First-principles data

compound; case; theory; remark; result
acid hydrolysis of the Si–O bond in the SiO2 cluster model Si(OH)3-OSiH3 by aqueous H3O⁺; associative attack at 1 molar etchant, with 2 more water molecules included explicitly; r2SCAN-D4/SMD//B3LYP-D4; "this method missed its lab check; the change with temperature is unreliable; probably too high, as the hydronium must stay beside the bond"; "log10 of the Eyring rate per bond in s⁻¹ (80 °C, 1 mol/L of etchant) -0.3; log10 of the Eyring rate per bond in s⁻¹ (160 °C, 1 mol/L of etchant) 0.5"
gaseous Al(tBu)3; name: tris(tert-butyl)aluminium; ωB97X-D3(BJ); -; "Hirshfeld charge on the Al atom 0.53 e; Hirshfeld charge on each tert-butyl ligand -0.18 e"
HfO2 (polar orthorhombic, Pca2_1) co-doped with Al on 3.12% and Sc on 3.12% of cation sites, with charge-compensating vacancies on 1.56% of the O sublattice; unstressed, a single quasi-random Hf30AlScO63 supercell, uniform P reversal in which polar and spacer layers trade places; GGA-PBEsol; not checked against measurements; "energy of the reversed state relative to the start, with the dopants left in place 10.4 meV per formula unit; spontaneous polarization (half the charge switched along c) 50.5 μC/cm²"
Al0.67Sc0.33N in the flat-layer P6_3/mmc-type hexagonal structure (planarity imposed), with Ca on 2.08% and Hf on 2.08% of cation sites; zero external stress, random alloy modelled by one Al30Sc16HfCaN48 SQS; r²SCAN; not checked against measurements; "lattice constant a 3.458 Å; lattice constant c 4.316 Å"
amorphous InGaZnO4 of low density (5.53 g/cm³); defect-free; HSE06 ΔSCF on r2SCAN geometries; "such values missed their lab check; a learned potential made the glass"; "change in the mean binding-energy difference O 1s less Ga 2p (relative to crystalline β-Ga2O3, mean over 8 quenched samples) -0.27 eV; change in the mean binding-energy difference O 1s less Ga 2p (relative to crystalline β-Ga2O3, lowest of 8 quenched samples) -0.38 eV; change in the mean binding-energy difference O 1s less Ga 2p (relative to crystalline β-Ga2O3, highest of 8 quenched samples) -0.19 eV; scatter (1σ) of the change in the mean binding-energy difference O 1s less Ga 2p (over 8 quenched samples) 0.07 eV; change in the mean binding-energy difference O 1s less In 3d (relative to crystalline In2O3, mean over 8 quenched samples) 0.15 eV; change in the mean binding-energy difference O 1s less In 3d (relative to crystalline In2O3, lowest of 8 quenched samples) -0.03 eV"
the gas-phase dissociation SeMeBr⁺ → SeMe + Br⁺; -; ωB97M-V//ωB97X-D3(BJ); not checked against measurements; dissociation energy at 0 K 5.16 eV
water-solvated [Fe(OH)2(H2O)3] complex; distorted trigonal bipyramidal, quintet; ωB97M-V/SMD//B3LYP-D4 with no outer waters; -; "intrinsic atomic orbital charge on Fe 1.37 e; mean intrinsic atomic orbital charge per water ligand 0.07 e; mean intrinsic atomic orbital charge per hydroxide ligand -0.79 e; intrinsic atomic orbital charge on the most positive H 0.431 e; spin population on Fe 3.75"
TiCl4 molecule adsorbed on the bare (001) facet of W2N in the tetragonal β-Mo2N structure; molecularly adsorbed at 0.68 per nm²; r2SCAN+rVV10; the surface is metastable, as it has a lower form; "net Bader charge on the adsorbate -1.01 e; work function change on adsorption 0.19 eV"
Si(100)-2×1:H, with a single H on every dimer atom; reaction Mo(CO)6 → Mo(CO)5* + CO, in-plane cell area 1.18 nm², pressure of the gas 10 Pa; transition-state theory on ωB97M-V//r2SCAN+rVV10; r2SCAN+rVV10 missed its lab check on sticking probabilities; "Arrhenius activation energy of the reaction from the adsorbed state (250 °C) 1.37 eV; log10 of the rate constant of the reaction from the adsorbed state in s⁻¹ (250 °C) 0.4; log10 of the reverse rate constant in s⁻¹ (250 °C) 3.3; log10 of the reaction probability per collision (250 °C) -12.4"
WCl5 + N2H4 → W(NH2NH)Cl4 + HCl (gas-phase protonolysis); -; r2SCAN-D4//ωB97X-D3(BJ); "the same calculation in ωB97M-V missed its lab check on activation energies; a lower saddle may exist; a far lower saddle may exist; strong spin-orbit coupling is left out"; transition-state enthalpy at 298 K (relative to the separated reactants, doublet path, step 2 of 2) -59.4 kJ/mol
Ru(10-11): cyclo[C(CH2CH2)CH(O)CHCHCHCH]* → cyclo[C(CH2CH)CH(O)CHCHCHCH]* + H*; -; optB88-vdW//rev-vdW-DF2; not checked against measurements; reaction energy (each species adsorbed separately) -0.31 eV
bare α-Al2O3(0001); "C atom (bonded to H, 2 C and Pt; one of 3 alike) of intact adsorbed Pt(MeCp)Me3, coverage 0.73 per nm²"; HSE06 ΔSCF on r2SCAN+rVV10 geometries; its lab check passed, but had no case like this; core-level C 1s binding energy (from the vacuum level of the adsorbate-free surface, calibrated to one measured line) 290.24 eV
W-W contact between bcc (110) faces with interfacial H at 12.3 at/nm²; stacking from bottom to top, close-packed rows parallel; LAK + Landauer transport; "the same calculation in r2SCAN missed its lab check on sharp joins of pure metals; an idealized interface; a lower structure may exist"; "specific resistance 0.487 fΩ m²; mean electron reflection probability 25.3 %; Landauer conductance per area 0.5200 ×10¹⁵ S/m²"
gaseous GeH(OMe); name: hydrido(methoxo)germanium; ωB97M-V//ωB97X-D3(BJ); -; "Ge 4p share of the orbital emptied by vertical ionization 48 %; H 1s share of the orbital emptied by vertical ionization 24 %; Ge 4s share of the orbital emptied by vertical ionization 20 %; root-mean-square radius of the orbital emptied by vertical ionization 1.7 Å"
amorphous In-Ga-O with In:Ga = 1:1; "O atom (bonded to 3 In; 2.98 Å from the defect) at interstitial H (charge -1; as a hydroxyl; nearest metals Ga at 2.5 Å, In at 2.6 Å, In at 2.8 Å, In at 2.9 Å and In at 3.0 Å)"; r²SCAN; "such values missed their lab check; a learned potential made the glass; metals trap two of the electrons, and in HSE06 such forms are almost never as stable as charge +1; includes a lasting rearrangement of the glass"; "quadrupole coupling C_Q of ¹⁷O 3.43 MHz; field-gradient asymmetry η 0.51"
5-layer WS2 with AbA BcB AbA CaC AbA stacking; stacking written from the bottom layer up, anion sites capitalized; DFT-LDA; not checked against measurements; "mean electrostatic potential at layer 2's atoms minus layer 1's (from the bottom) -65.5 mV; mean electrostatic potential at layer 3's atoms minus layer 2's (from the bottom) 77.1 mV; mean electrostatic potential at layer 4's atoms minus layer 3's (from the bottom) 77.9 mV; mean electrostatic potential at layer 5's atoms minus layer 4's (from the bottom) -90.3 mV"
wurtzite-type GaN with zinc substituted on 16.7% and titanium on 16.7% of the cation sites; zero external stress, random alloy modelled by one Ga32Zn8Ti8N48 SQS; HSE; not checked against measurements; electromechanical coupling kt² 2.1 %
amorphous Ga-Zn oxide (Ga:Zn = 1:5); "Ga atom (neighbours O at 1.83, 1.83 and 1.87 Å; nearest metal Zn at 2.80 Å; 1.69 Å from the defect) with the most spin in its sphere at an O vacancy (charge +1; the missing O was bonded to 1 Ga and 3 Zn; nearest metals Ga at 1.7 Å, Zn at 1.8 Å, Zn at 2.8 Å, Zn at 2.8 Å and Zn at 3.1 Å)"; HSE06 on r2SCAN geometries; "not checked against measurements; a learned potential made the glass; this method's Ga and In couplings were 30 to 70% too small in two measured radicals; the isotropic part lacks core polarization; this form is never the stable one in HSE06"; "isotropic ⁶⁹Ga hyperfine coupling 1441 MHz; principal ⁶⁹Ga hyperfine value (smallest in size) 1369 MHz; principal ⁶⁹Ga hyperfine value (middle in size) 1373 MHz; principal ⁶⁹Ga hyperfine value (largest in size) 1579 MHz"
wurtzite GaN with Gd on 8.33% of the cation sites; stress-free, one quasi-random Ga44Gd4N48 cell, single domain; r²SCAN; not checked against measurements; "piezoelectric constant e33 0.98 C/m²; piezoelectric constant e31 -0.46 C/m²; piezoelectric constant e15 -0.29 C/m²; piezoelectric constant e31,f of a clamped film -0.77 C/m²"
gallium nitride; Pd replacing Ga, most favourable atomic arrangement for each defect charge; HSE; not checked against measurements; "relaxation volume (charge 0) 5.3 Å³; slope of the formation energy with tensile biaxial strain in the (001) plane (charge 0) -96 meV/%; slope of the formation energy with tensile strain under uniaxial stress along [100] (charge 0) -33 meV/%"
a-SiO2 (4.1 OH/nm²); "band of the rock of CH3 bonded to C (mixed with the C-C stretch of CH2 bonded to C and Si; the lower in wavenumber of 2 such; one mode per cell) at the reacting site after the step O-H* + Si(nPr)Cl3 → O-Si(nPr)Cl2* + HCl, cell covering 1.5 square nanometres"; r2SCAN+rVV10; "such values missed their lab check in r2SCAN+rVV10; one small patch, and a learned potential made the glass; the product may have lower forms"; harmonic wavenumber 908 cm-1
polar orthorhombic (Pca21) Hf0.5Zr0.5O2 with Y on 6.25% of the cation sites and compensating vacancies on 1.56% of the O sites; (001) film at 0% biaxial strain, one quasi-random Hf15Zr15Y2O63 cell, uniform polarization reversal with oxygen crossing the cation planes, through Pbcm; HSE06 on r2SCAN+rVV10 geometries; -; computed band gap (at the transition state) 4.89 eV
gas-phase dissociative ionization e⁻ + GeH2(iPr) → GeH2⁺ (as loosely held pieces) + iPr + 2 e⁻; -; r2SCAN-D4//ωB97X-D3(BJ); not checked against measurements; thermochemical threshold energy at 0 K 10.76 eV
single Zr atom on free-standing graphene with a divacancy whose rim is decorated with one H on each of its 4 atoms; -; rev-vdW-DF2 on r2SCAN+rVV10 geometries; "not checked against measurements; leaving the opening costs more"; barrier to pass through the sheet from where it lands 1.25 eV
the reaction CH3CH2C* → CH3CHC* + H* on N-terminated ε-TaN(10-11); -; harmonic transition-state theory on RPBE//rev-vdW-DF2; the barrier may be too low, as DFT didn't follow the whole path; "log10 of the forward rate constant in s⁻¹ (200 °C) 7.9; log10 of the forward rate constant in s⁻¹ (300 °C) 8.8; log10 of the forward rate constant in s⁻¹ (400 °C) 9.5; log10 of the backward rate constant in s⁻¹ (300 °C, per site at unit coverages) 4.3"
Σ41 (540)[001] symmetric tilt grain boundary in fcc Ag; -; PBEsol + Landauer transport; "the same calculation in r2SCAN missed its lab check; a lower structure may exist; may depend on the cell's size"; "specific resistance 0.0742 fΩ m²; mean electron reflection probability 6.27 %; Landauer conductance per area 0.8447 ×10¹⁵ S/m²"
substitutional P (Si site) at the (110) twin boundary of NiSi in the MnP structure; boundary loaded with 1.47 solute atoms per nm²; GGA-PBEsol; not checked against measurements; segregation energy from the same sort of site in bulk NiSi (negative if bound) (most stable site) -0.07 eV
Pca2₁ ZrO2 with 3.12% Ba on cation sites, compensated by vacancies on 1.56% of O sites; polar-phase (001) in-plane lattice, ε_∥ = -3%, this phase in its lowest-energy epitaxial orientation, single quasirandom Zr31BaO63 supercell; r2SCAN+rVV10; -; "effective coordination number of Ba 6.9; mean bond length of Ba 2.602 Å; effective coordination number of Zr 6.6; mean bond length of Zr 2.136 Å; effective coordination number of O 3.3; mean bond length of O 2.135 Å"
SiO2 on polar GaN surfaces; "O atom (bonded to 3 Si at 1.75 to 1.82 Å; 4.6 Å from the defect's centre; 4.4 Å into the amorphous SiO2 from the interface at the Ga face (0001) of GaN) at an O vacancy (charge +2; 3.6 Å into the amorphous SiO2 from the interface at the Ga face (0001) of GaN) in a stack"; HSE; "one small model of the interface; atoms move off their sites"; intrinsic-atomic-orbital (IAO) charge of O (ground state) -0.84 e
amorphous In-Zn-O with In:Zn = 1:3; "12 O atoms (those within 4 Å of the defect) at an O vacancy holding one H (charge +1; as H on metal; the missing O was bonded to 1 In and 3 Zn; nearest metals Zn at 1.9 Å, Zn at 1.9 Å, Zn at 2.5 Å, In at 2.7 Å and In at 3.3 Å)"; r²SCAN; "not checked against measurements; a learned potential made the glass; the structure isn't a minimum in HSE06; without the cell's charged background, about 0.2 eV higher per unit of positive charge"; mean initial-state O 1s binding-energy shift (relative to the same atoms without the defect) 0.07 eV
CO adsorbed on Si-terminated PtSi(011) (axes b < a < c); -; detailed balance with unit sticking on optB88-vdW//rev-vdW-DF2; the same calculation in rev-vdW-DF2 missed its lab check on binding energies; "log10 of the desorption rate constant in s⁻¹ (200 °C) 9.5; log10 of the desorption rate constant in s⁻¹ (300 °C) 10.5; log10 of the desorption rate constant in s⁻¹ (400 °C) 11.1"
an adlayer of atomic N on Si-terminated C54-TiSi2(111); 1.36 nm² cell; r2SCAN+rVV10//rev-vdW-DF2; not checked against measurements; "mean formation energy per adsorbate (0.7 per nm², against N2(g)) -1.25 eV; mean formation energy per adsorbate (2.2 per nm², against N2(g)) -1.36 eV; mean formation energy per adsorbate (4.4 per nm², against N2(g)) -1.39 eV"